First-principles data

At the HSE06 level, the (100) surface of Pd2Au2Bi (P4/mbm) (3.6 Å film) shows a calculated band gap of 0.00 eV.
At the HSE06 level, the (001) facet of Al3Co2 (I4/mmm) (14.1 Å thin film) shows a calculated band gap of 0.00 eV.
At the HSE06 level, the (110) facet of Ru3NbGe2 (P4/mmm) (6.3 Å thin film) shows a calculated band gap of 0.00 eV.
According to HSE06, the (010) facet of Zn3CdS3Se (Cm) (5.9 Å thin film) has a calculated band gap of 3.39 eV.
According to HSE06, a (010) film of Ca2AlSi (about 11 Å thick (on the ordered crystal's own axes)) has a calculated band gap of 0.00 eV.
According to HSE06, the (010) facet of Sc2Fe2CSn2 (C2/m) (6.7 Å thin film) has a calculated band gap of 0.00 eV.
At the PBEsol level, the (100) surface of ZrTiAs (I4/mmm) (7.5 Å film) shows a calculated band gap of 0.00 eV.
At the PBEsol level, GaRuV (I4mm) shows a calculated band gap of 0.00 eV.
According to HISS, the (110) facet of PdTa (P4/mmm) (3.9 Å thin film) has a calculated band gap of 0.00 eV.
According to r2SCAN, aragonite CaCO3 (Pnma) has a calculated band gap of 4.90 eV.
When Sr2Ta2O7 (Cmcm) is measured, the band gap is 4.5 eV. At the HSE06 level, Sr2Ta2O7 (Cmcm) shows a calculated band gap of 4.39 eV.
At the HSE06 level, the (110) facet of Cu3FeZr4 (P4/mmm) (6.8 Å thin film) shows a calculated band gap of 0.00 eV.
At the HSE06 level, the (010) facet of MnMo2V6 (C2/m) (6.4 Å thin film) shows a calculated band gap of 0.00 eV.
At the HSE06 level, a (010) thin film of Al2GaN3 (approx. thickness: 14 Å, orientation: {110} (parent cubic basis)) shows a calculated band gap of 3.73 eV.
According to HSE06, the (010) facet of Co2IrW (Cmcm) (8.9 Å thin film) has a calculated band gap of 0.00 eV.
At the HSE12 level, a (110) thin film of Fr2Se (approx. thickness 15 Å, K instead of the outermost Fr) shows a calculated band gap of 2.24 eV.
According to HSE03, Hf2TaGe6 (C222) has a calculated band gap of 0.00 eV.
As measured, bulk AgSbS2 (phase not stated) has a band gap of 1.72 eV. At the HSE06 level, the (100) facet of AgSbS2 (P4mm) (5.5 Å thin film) shows a calculated band gap of 1.84 eV.
At the HSE06 level, the (10-10) facet of SnCdEu (P63mc) (4.2 Å thin film) shows a calculated band gap of 0.00 eV.
At the r2SCAN+rVV10 level, Bi2SbGaTe6 (Pm) shows a calculated band gap of 0.00 eV.
According to HSE06, the (001) facet of CuAgLa (C2/m) (11.5 Å thin film) has a calculated band gap of 0.00 eV.
According to HISS, the (11-20) facet of CaCsSbBr6 (P312) (11.0 Å thin film) has a calculated band gap of 3.86 eV.
According to OFR2, the (100) facet of AlAg3 (C2/m) (10.0 Å thin film) has a calculated band gap of 0.00 eV.
According to HSE12s, Na2RbSbO4 (I-42m) has a calculated band gap of 4.83 eV.
According to PBEsol, Ti2Hf2N (Cmmm) (remark: doubtful: it relaxed to a cell whose proportions differ from the given one's by over 8%) has a calculated band gap of 0.00 eV.
At the HSE03 level, the (010) surface of NbPd2 (Immm) (9.8 Å film) shows a calculated band gap of 0.00 eV.
At the HSE06 level, the (101) surface of BeAg2I4 (I-42m) (11.2 Å film) shows a calculated band gap of 3.87 eV.
At the HSE06+D3 level, Sn2MgO3 (Pmmn) shows a calculated band gap of 1.55 eV.
According to PBEsol, KSrBi (P4/nmm) has a calculated band gap of 0.65 eV.
At the HSE06 level, a (100) thin film of BiSnIn (slab thickness of about 9 Å) shows a calculated band gap of 0.00 eV.
According to HSE06, the (010) facet of Al4GaP4As (Cm) (3.9 Å thin film) has a calculated band gap of 2.88 eV.
At the HSE12 level, GaCsBr4 (Pnma) shows a calculated band gap of 5.14 eV.